{"formula": "Zn3SeTe2", "sg": "Cmc2_1", "xc": "SevenNet-l3i5 (machine-learned potential)", "B_0 [GPa]": 48}
{"formula": "La2PbHfO6 (lanthanum lead hafnium oxide)", "sg": "R-3", "case": "pressure: 3 GPa", "xc": "PBE0", "calculated band-gap energy [eV]": 3.85}